DFT results

r2SCAN+rVV10 run on bare rutile SnO2(110) slab, etch step CHF3(g) → CF2 (near the surface, with no covalent bond to it) + F (on 1 Sn) + H (on 1 O) (CHF3 breaking its C-F bond), cell area 1.29 nm² (remark: not checked against measurements; sensitive to the slab's thickness; the product is barely a minimum) finished: reverse barrier = 0.02 eV